Computed values

formula	symmetry	case	method	result
zinc(II) selenide	-	+1% (110) biaxial strain	Stillinger-Weber (force field)	strain-induced change in total energy 1.501 meV per atom; average in-plane normal stress (+ tensile, − compressive) 1.057 GPa
D022 TaAl3	I4/mmm	+0.75% shear strain between [100] and [001]	PET-OMAD-S (machine-learned potential)	strain-induced change in total energy 0.231 meV per atom; shear stress σ_s 0.641 GPa
2H-CuAlO2	P63/mmc	-4.5% uniaxial strain along [1-100]	PET-OMAD-S (machine-learned potential)	strain-induced change in total energy 17.73 meV per atom; σ (uniaxial, tension positive) -12.90 GPa
Au4Si	I-42m	-1.5% uniaxial strain along [110]	PET-OMat-S (machine-learned potential)	strain-induced change in total energy 0.418 meV per atom; σ (uniaxial, tension positive) -0.465 GPa
tetragonal Hg2CdMgSe4	I-42m, no. 121	uniaxially strained by +0.8% along [100]	DFT (PBEsol)	strain-induced change in total energy 0.130 meV per atom; σ (uniaxial, tension positive) 0.189 GPa
trigonal Al3GaAs3Sb	P3m1, no. 156	+1.2% (0001) biaxial strain	DFT (r2SCAN)	strain-induced change in total energy 3.374 meV per atom; average in-plane normal stress (+ tensile, − compressive) 1.805 GPa
BaZrAsPO8	Cm	-0.8% biaxial strain in the (001) plane	DFT (r2SCAN)	strain-induced change in total energy 0.766 meV per atom; average in-plane normal stress (+ tensile, − compressive) -0.990 GPa
monoclinic Zn2CdSSe2	Cm, no. 8	uniaxially strained by +1% along [100]	Stillinger-Weber (force field)	strain-induced change in total energy 0.690 meV per atom; σ (uniaxial, tension positive) 0.961 GPa
4H-SnS2	P63mc	+3.6% shear strain between [0001] and [1-100]	r2SCAN+D3(BJ)	strain-induced change in total energy 0.861 meV per atom; shear stress σ_s 0.321 GPa
monoclinic Pt10RhIr	C2/m, no. 12	+3% (001) biaxial strain	PET-MAD-S 1.6 (machine-learned potential)	strain-induced change in total energy 14.87 meV per atom; average in-plane normal stress (+ tensile, − compressive) 4.992 GPa
tetragonal Ni2PdPtSi2	P4mm, no. 99	uniaxially strained by -0.8% along [001]	MACE-MPA-0 (machine-learned potential)	strain-induced change in total energy 0.540 meV per atom; σ (uniaxial, tension positive) -1.683 GPa
Na2Pd3O4	Immm	+2% uniaxial strain along [001], other dimensions held	DFT (PBEsol)	strain-induced change in total energy 1.668 meV per atom; σ (uniaxial, tension positive) 2.129 GPa
rhombohedral Hg4CdMg2S7	R3m, no. 160	+1.5% biaxial strain in (0001), no Poisson relaxation	PET-MAD-S 1.6+D3(BJ) (machine-learned potential)	strain-induced change in total energy 4.375 meV per atom; average in-plane normal stress (+ tensile, − compressive) 1.853 GPa
NbO-type tungsten mononitride	-	-1% (001) biaxial strain	MACE-MPA-0 (machine-learned potential)	strain-induced change in total energy 4.219 meV per atom; average in-plane normal stress (+ tensile, − compressive) -5.856 GPa
trigonal AlInN2	P3m1, no. 156	uniaxially strained by -0.8% along [1-100]	DFT (PBEsol)	strain-induced change in total energy 0.565 meV per atom; σ (uniaxial, tension positive) -1.656 GPa
monoclinic In2CdGeSbAs3	Cm, no. 8	uniaxially strained by +0.75% along [010]	SevenNet-l3i5 (machine-learned potential)	strain-induced change in total energy 0.249 meV per atom; σ (uniaxial, tension positive) 0.361 GPa